| formula | space group | system | theory | lowest optical phonon at the zone centre (negative if imaginary) [cm⁻¹] |
|---|---|---|---|---|
| Co3Si | P63/mmc | +2.4% uniaxial strain along [0001] | PET-MAD-S 1.6 (machine-learned potential) | 77.00 |
| NaSbSe<sub>2</sub> | R-3m, #166 | (11-20)-plane biaxial strain: +1.5%, cell clamped out of plane | PET-OMat-S (machine-learned potential) | 47.34 |
| Sn<sub>2</sub>TiSe<sub>4</sub>Te<sub>2</sub> | C2/m, #12 | under 1.5 GPa | r2SCAN+D3(BJ) | 28.88 |
| ScZr<sub>3</sub>O | Pm-3m, #221 | - | SOGGA11 | 125.2 |
| Ta<sub>2</sub>Pb | I4/mmm, #139 | (110)-plane biaxial strain: -3.6%, cell clamped out of plane | r2SCAN | 128.9 |
| rock-salt CdO | - | -1.5% equibiaxial strain in (110) | HSE06 | 240.8 |
| C<sub>6</sub>N<sub>4</sub> | P2<sub>1</sub>/c, #14 | under 1.5 GPa | r2SCAN+D3(BJ) | 53.52 |
| CdCN<sub>2</sub> | R-3m, #166 | strained +3% in shear between [0001] and [11-20] | PBEsol | 185.1 |
| CSbO<sub>3</sub> | R-3m, #166 | keeping the CBiO<sub>3</sub> lattice | r2SCAN+D3(BJ) | -179.4 |
| Mg<sub>3</sub>AlGaS<sub>6</sub> | R3m, #160 | - | PBEsol | 36.05 |
| Ga2AlAsSb2 | I-4m2 | -2% uniaxial strain along [110] | r2SCAN | 25.66 |
| HgZn<sub>3</sub>SeTe<sub>3</sub> | P3m1, #156 | - | PBEsol | 22.25 |